Calculated properties

With r²SCAN+rVV10, we obtain for Cs3(P2O2F10)(PF6) (space group P-1, no. 2) a formation energy of -2.85 eV per atom.